First-principles data

PBE predicts that hexagonal ScTaN2 (No. 194) has a volume of 10.8 Å³ per atom.
PBEsol predicts that monoclinic Mg3Hf2Ta2S8 (No. 10) has a D_calc of 6.75 g/cm³.
r²SCAN predicts that Zn3MoN4 (Pmn21) has a ΔH_f of -0.36 eV per atom.
r²SCAN gives monoclinic CuSe2O5 (No. 15) a D_calc of 3.98 g/cm³, an energy relative to the most stable decomposition products of 24 meV atom⁻¹ and an atomisation energy per atom of 3.64 eV per atom.